Calculated properties

Crystal  Symmetry  System  Method  Cell volume per atom [Å3/atom]
CsRb3Co2O5  C2/c  -  PBE+U  20.9
Sr2TiSnO6  I4/m  +2% uniaxial strain along [001]  PBE  13.1